Simulation summary

1. CoTeO3(100) (Pnma), 12.0 Å thin film: HISS (remark: not the ground state; doubtful: it includes the strain energy of another functional's geometry) surface energy 0.5 J/m2
2. IrCo3Ni (R3m), (11-20) surface, 5.1 Å film: GGA-PBEsol surface energy 2.8 J/m2
3. PuPt2Si2 (P4/nmm), (100) surface, 6.3 Å film: r²SCAN (remark: not the ground state) density of states within about 0.2 eV of the Fermi level 1.252 states/eV per atom, spin polarisation near the Fermi level 61.06 %, largest spin moment on one atom 5.282 μB
4. La2CdZnSbPO2 (I212121): r²SCAN (remark: doubtful: it includes the strain energy of another functional's geometry) energy of mixing from La2CdZnSb2O2 and La2CdZnP2O2 in the P-4m2 structure 19.07 meV/atom